Within HSE, Ru2Co2Ag intermetallic (space group I4mm) (on the lattice of Ru2Co2Cu) (remark: doubtful: it relaxed to a cell whose proportions differ from the given one's by over 8%) is found to have a net spin moment of 1.58 μB/atom.
molybdenum indium gallium oxide (Mo2InGaO8) (space group Imm2) was studied in GGA-PBEsol, where its net spin moment equals 0.15 μB/atom.